initially bare tetragonal SrTiO3(001), TiO2-ended, after adsorbing 14.9 HCl per nm², 1.21 nm² cell
functional: r2SCAN+rVV10
remark: a rebuilt layer, which a real surface needn't reach; from a provisional projection
mean Cl-Ti ICOHP for added chlorine bonded to 1 Ti: -3.53 eV
average Cl–Ti ICOBI of added Cl atoms coordinated to 1 Ti: 0.68